Q: What does DFT (LDA) give for Hg4Zn3Cd3S6Te4 (Cm) (remark: doubtful: it includes the strain energy of another functional's geometry)?
A: The E<sub>mix</sub> (ref. Hg<sub>2</sub>Cd<sub>3</sub>S<sub>3</sub>Te<sub>2</sub> and Hg<sub>2</sub>Zn<sub>3</sub>S<sub>3</sub>Te<sub>2</sub>, both R3m) is 0.538 meV atom⁻¹.

Task: estimate the DFT-r2SCAN result for Hg4Zn5CdS6Te4 (Cm).
Answer: E<sub>mix</sub> (ref. Hg<sub>2</sub>Cd<sub>3</sub>S<sub>3</sub>Te<sub>2</sub> and Hg<sub>2</sub>Zn<sub>3</sub>S<sub>3</sub>Te<sub>2</sub>, both R3m) -2.247 meV atom⁻¹